Task: estimate the HISS result for a trigonal BaVAsO6(11-20) slab (space group P312, trigonal) (film thickness 10.0 Å).
Answer: electron affinity (EA) 4.5 eV

Task: estimate the HSE12 result for an orthorhombic CsRbTe3(110) slab (space group Cmc2_1, orthorhombic) (film thickness 13.7 Å).
Answer: electron affinity (EA) 2.7 eV